Compound	Symmetry	System	Functional	Remark	Result	experimental value
Ti₂WIn	P4/mmm, tetragonal	-	r²SCAN	-	volume 17 Å³ per atom	-
cubic HfC(100) deposited on hexagonal AlN(11-20)	-	-	r2SCAN+rVV10 with HSE06 band edges	this method failed a lab check: a barrier's change between two metals on one substrate	electron barrier 3.17 eV; hole barrier 2.48 eV	-
rhombohedral Ni₃C(01-12) on a trirutile MgSb₂O₆(101) substrate	-	-	r2SCAN+rVV10	-	shortest distance across 1.87 Å; interface dipole -1.26 eV	-
PdInSn	Fmmm	(010) surface	r²SCAN	-	surface energy 0.7 J/m²	-
film of Al on CdTe(110)	-	-	r2SCAN with HSE06 band edges	this method failed a lab check: a barrier's change between two contacts on one III–V crystal; this method failed a lab check: a barrier's change between two nitrides or other such compounds on Si or Ge	electron barrier 0.201 eV; hole barrier 1.04 eV	Al on CdTe: Schottky barrier for electrons = 0.76 eV (300 K), Schottky barrier for holes = 0.68 eV (interface Fermi level relative to valence band maximum)
monoclinic Cu₂GeSe₃(010)/cubic PbTe(110) interface	-	-	r2SCAN+rVV10 with HSE06 band edges	-	valence offset (film less substrate) 0.176 eV; conduction offset (film less substrate) 0.274 eV	-
LuB₃	Pbam, orthorhombic	-	r²SCAN	-	formation energy -0.4 eV per atom	-
TeO₃	P-31c, trigonal	-	r2SCAN+rVV10	-	net magnetic moment 0.0 μB per atom	-
vertical In2Se3-up/GaS heterostructure of monolayers	-	-	r2SCAN+rVV10 with HSE06 band edges	this method failed a lab check: barrier for holes	hole barrier from the lower sheet into the upper 0.0340 eV	-
tetragonal CuGaSe₂(110) on a cubic GaAs(110) substrate	-	-	r2SCAN+rVV10	-	work of separation 1.36 J/m²; shortest distance across 2.34 Å; interface dipole 0.119 eV	-
antifluorite K₂Te(111) on an orthorhombic Ta₃N₅(110) substrate	-	-	r2SCAN+rVV10	-	work of separation 0.529 J/m²; shortest distance across 2.77 Å; interface dipole -2.06 eV	-
L21 Co₂FeAl(100) deposited on cubic MgS(100)	-	-	r2SCAN+rVV10 with HSE06 band edges	this method failed a lab check: a barrier's change between two metals on one substrate	electron barrier 0.726 eV; hole barrier 3.11 eV	-
In₀.₅Al₀.₁₈₇₅Ga₀.₃₁₂₅As/Al₀.₃₇₅In₀.₆₂₅As heterojunction, pseudomorphic on InP(001)	-	-	HSE06+SOC	-	electron barrier from the first layer into the second 0.157 eV; hole barrier from the first layer into the second 0.0611 eV; calculated first layer's gap 0.931 eV; calculated second layer's gap 1.15 eV	-
fcc Ag(111) on a tetragonal Nb₃Si(100) substrate, lattice match 4	-	-	r2SCAN+rVV10	-	work of separation 2.46 J/m²; shortest distance across 2.53 Å; contact potential 0.873 eV	-
P63/mmc Zr2InN(0001) on F-43m BN(111)B, fit 2	-	-	r2SCAN+rVV10	this method failed a lab check: work of separation	work of separation 4.11 J/m²	-
Ti3TaN	Pm-3m	(100) surface	r²SCAN	-	surface energy 2.0 J/m²	-
PbYTaO₆	C2/c, monoclinic	-	r²SCAN	-	volume 13 Å³ per atom	-
cubic LuS(100) on a trigonal Ta₂C(0001) substrate	-	-	r2SCAN+rVV10	-	work of separation 2.50 J/m²; shortest distance across 2.58 Å; contact potential -2.56 eV	-
InSb₀.₁₂₅As₀.₈₇₅/In₀.₁₂₅Al₀.₈₇₅As₀.₅Sb₀.₅ heterojunction, pseudomorphic on InAs(001)	-	-	HSE06+SOC	-	electron barrier from the first layer into the second 1.16 eV; hole barrier from the first layer into the second 0.134 eV; calculated first layer's gap 0.136 eV; calculated second layer's gap 1.43 eV	-
film of Cd on InGaAs₂(001)	-	-	r2SCAN with HSE06 band edges	this method failed a lab check: a barrier's change between two contacts on one III–V crystal; this method failed a lab check: a barrier's change between two nitrides or other such compounds on Si or Ge	electron barrier 0.205 eV; hole barrier 0.314 eV	-
cubic Ba₃SnO(110) on a cubic TiW(110) [bcc (110)] substrate	-	-	r2SCAN+rVV10	-	work of separation 1.26 J/m²; shortest distance across 2.81 Å; contact potential -2.89 eV	-
fluorite CaF₂(111)/scheelite-type SrZnF₄(112) interface	-	-	r2SCAN+rVV10 with HSE06 band edges	-	valence offset (film less substrate) 0.0295 eV; conduction offset (film less substrate) 1.87 eV	-
cubic GaP(110)/cubic BeS(110) interface	-	-	r2SCAN+rVV10 with HSE06 band edges	-	valence offset (film less substrate) 1.52 eV; conduction offset (film less substrate) -0.350 eV	-
hexagonal perovskite Ba₅Ta₄O₁₅(0001)/cubic MgRh₂O₄(111) interface	-	-	r2SCAN+rVV10 with HSE06 band edges	-	valence offset (film less substrate) -2.16 eV; conduction offset (film less substrate) -0.925 eV	-